First-principles data

crystal & space group & case & functional & γ$_{surf}$ [J m-2] \\
\hline
bonshtedtite (Na$_{3}$Fe(CO$_{3}$)(PO$_{4}$)) & - & (010)-oriented surface, terminated by a half-occupied layer of Na over O & r²SCAN+U & 0.5 \\
AgP$_{2}$(10$\bar{1}$) surface & P2$_{1}$/c, No. 14 & terminated by Ag over P & r2SCAN meta-GGA & 0.8 \\
SnV$_{4}$O$_{12}$(100) surface & C2, No. 5 & terminated by 2 O (out of 3 O) over O, O, V, V, O (out of 3 O) and O & r2SCAN meta-GGA & 0.5 \\
purpurite (MnPO$_{4}$) & - & (110)-oriented surface, terminated by O over O and P & r²SCAN+U & 0.9 \\
Rb$_{2}$ZnI$_{4}$(010) surface & P2$_{1}$/m, No. 11 & terminated by I over Rb$_{2}$ZnI$_{2}$ & r²SCAN+rVV10 & 0.2 \\
Pt$_{2}$B(10$\bar{1}$1) surface & P6$_{3}$/mmc, No. 194 & terminated by B over Pt & r2SCAN meta-GGA & 1.3 \\
Sc$_{6}$CoAl$_{2}$(10$\bar{1}$0) surface & P$\bar{6}$2m, No. 189 & terminated by Sc over Al & r2SCAN meta-GGA & 1.3 \\
Sc3Rh4Zn & R-3m & (0001) surface, ending in half a plane of Zn over Rh & r2SCAN meta-GGA & 2.0 \\
Zr$_{3}$S(100) surface & Cmcm, No. 63 & terminated by Zr$_{3}$S over Zr$_{3}$S & r2SCAN meta-GGA & 1.7 \\
L10 MnPd(001) surface & P4/mmm, No. 123 & terminated by a half-occupied layer of Mn over Pd & r2SCAN meta-GGA & 2.2 \\
Cs$_{2}$HgI$_{4}$(001) surface & P2$_{1}$/m, No. 11 & terminated by Cs over I & r²SCAN+rVV10 & 0.2 \\
Cd$_{2}$OS(010) surface & Cm, No. 8 & terminated by Cd$_{2}$OS over Cd$_{2}$OS & r2SCAN meta-GGA & 0.5 \\
Mg$_{2}$ZnIn(100) surface & P4/mmm, No. 123 & terminated by a half-occupied layer of Mg over ZnIn & r2SCAN meta-GGA & 0.8 \\
MgAlO(PO$_{4}$) & P2$_{1}$/c, No. 14 & (100)-oriented surface, terminated by Mg over O & r2SCAN meta-GGA & 1.3 \\
BiZr$_{2}$O$_{2}$(101) surface & I4/mmm, No. 139 & terminated by a half-occupied layer of Bi over O & r2SCAN meta-GGA & 1.1 \\
Y2Be2GeO7 & P-421m & (201) surface, ending in 2 O over O & r2SCAN meta-GGA & 1.4 \\
AgVP$_{2}$S$_{6}$(010) surface & P2/c, No. 13 & terminated by Ag over 2 S & r²SCAN+rVV10 & 0.4 \\
Ba2Pd(PO4)2 & C2/m & (20-1) surface, ending in Ba over O & r2SCAN meta-GGA & 0.6 \\
CaPdPtGe$_{2}$(100) surface & P4/nmm, No. 129 & terminated by CaPdPtGe$_{2}$ over CaPdPtGe$_{2}$ & r2SCAN meta-GGA & 1.0 \\
CaCoSi$_{2}$O$_{6}$ pyroxene(110) surface & - & terminated by O (out of SiO$_{2}$) over SiO (out of SiO$_{2}$) and O & r²SCAN+U & 1.0 \\
Zr$_{4}$CN(101) surface & Imma, No. 74 & terminated by a half-occupied layer of C over 4 Zr & r2SCAN meta-GGA & 2.2 \\
Sr$_{3}$Al$_{2}$Bi$_{4}$(100) surface & C2/c, No. 15 & terminated by Al over Bi & r²SCAN+rVV10 & 0.6 \\
beta-Y$_{5}$Mg$_{24}$(110) surface & - & terminated by 2 Mg over YMg$_{2}$ & r2SCAN meta-GGA & 0.8 \\
ScZr2N2 & Immm & (103) surface, ending in ScZr2N2 over ScZr2N2 & r2SCAN meta-GGA & 1.5 \\
Zr2NiP & P21/m & (10-1) surface, ending in NiP over 2 Zr & r2SCAN meta-GGA & 1.8 \\
α-CdP$_{2}$(010) surface & - & terminated by P over Cd & r2SCAN meta-GGA & 0.9 \\
YPtAs(10$\bar{1}$0) surface & P6$_{3}$/mmc, No. 194 & terminated by 0.5 Y (out of 2 Y) over Pt (out of PtAs), As (out of PtAs), 1.5 Y (out of 2 Y) and PtAs & r2SCAN meta-GGA & 1.5 \\
Tb$_{3}$GaO$_{6}$(110) surface & Cmc2$_{1}$, No. 36 & terminated by O over Tb & r2SCAN meta-GGA & 1.1 \\
Zr$_{6}$ON(0001) surface & R$\bar{3}$, No. 148 & terminated by a half-occupied layer of O over 3 Zr & r2SCAN meta-GGA & 1.9 \\
SrFe$_{3}$(P$_{2}$O$_{7}$)$_{2}$(100) surface & P2$_{1}$/c, No. 14 & terminated by a half-occupied layer of FeO$_{2}$ over O & r²SCAN+U & 0.9 \\
TaFeP & Pnma & (001) surface, ending in Fe over P & r2SCAN meta-GGA & 2.8 \\
GeSbTe$_{3}$(0001) surface & R$\bar{3}$, No. 148 & terminated by 3 Te over Ge & r²SCAN+rVV10 & 0.1 \\